restructured amorphous InGaZnO4 surface bearing OH groups following uptake of 5.2 HCl per nm², reaction HCl(g) → HCl(surface, split or whole), 1.16 nm² supercell by rev-vdW-DF2//r2SCAN+rVV10 (remark: not checked against measurements; a rebuilt layer, which a real surface needn't reach; one patch of a glass that a learned potential made) -> mean reaction energy (from zero up to this coverage) -1.38 eV, mean reaction energy (from 3.4 per nm² up to this coverage) -1.13 eV
8-layer stack of BN in Ab Bc Ca Ab Bc Ca Ab Bc stacking, bottom-up stacking notation, uppercase anions by HSE06-D3(BJ) on r2SCAN+rVV10 geometries (remark: not checked against measurements) -> electrostatic potential step (vacuum above minus below) 820.8 mV, out-of-plane 2D polarization (positive upward) 7.268 pC/m